{"formula": "trigonal Hf7Sn4C5", "sg": "P-3m1", "case": "without spin polarization", "xc": "DFT (r2SCAN)", "average volume per atom [Å3/atom]": 16.6}
{"formula": "orthorhombic NbGaSi", "sg": "Fdd2", "xc": "hybrid DFT (HSE06)", "average volume per atom [Å3/atom]": 15.4}
{"formula": "tetragonal CsK4Zr8W52Bi8", "sg": "P4/mmm", "xc": "r2SCAN+rVV10", "average volume per atom [Å3/atom]": 23.1}
{"formula": "Ba3Ge4Te", "sg": "Pnma", "xc": "r2SCAN+rVV10", "average volume per atom [Å3/atom]": 34.4}
{"formula": "tetragonal PbF3", "sg": "P4_2/mcm", "xc": "HSE06+D3", "average volume per atom [Å3/atom]": 15.8}
{"formula": "triclinic Mg13Cd7Zn14SnSe35", "sg": "P1", "xc": "hybrid DFT (HSE06)", "average volume per atom [Å3/atom]": 25.8}
{"formula": "monoclinic Gd8Ta7WO32", "sg": "C2", "xc": "DFT (r2SCAN)", "average volume per atom [Å3/atom]": 12.6}
{"formula": "Mo5Os4Ir15", "sg": "C2/m", "xc": "DFT (r2SCAN)", "average volume per atom [Å3/atom]": 14.3}
{"formula": "monoclinic Tl3ReO5", "sg": "P2_1", "xc": "DFT (r2SCAN)", "average volume per atom [Å3/atom]": 22.1}
{"formula": "CoNi7Pt13Cu4Au3", "sg": "P4mm", "xc": "DFT (r2SCAN)", "average volume per atom [Å3/atom]": 13.8}
{"formula": "orthorhombic Cd2InAsTe2", "sg": "Pmn2_1", "xc": "r2SCAN+rVV10", "average volume per atom [Å3/atom]": 32.3}
{"formula": "hexagonal LiTaMo3S8", "sg": "P6_3/mmc", "xc": "DFT (r2SCAN)", "average volume per atom [Å3/atom]": 18.4}